Computed values

compound, symmetry, case, method, computed VBM–CBM gap [eV]
MnSnO4, P21/c, -, DFT-PBEsol, 0.90
C8H10, P21/c, at 1 gigapascals, HSE06+D3, 5.23
Nb5TaC3Se6, Cm, -, rev-vdW-DF2, 0.00
C18H12N4, P-1, at 1 GPa, SCC-DFTB+LJ (tight binding), 1.98